Computed values

Q: What does PBEsol give for Ce3TaO6Cl3 (space group P6_3/m) (biaxially strained by +2.4% in the (0001) plane)?
A: The strain normal to the (0001) plane is -0.981 %.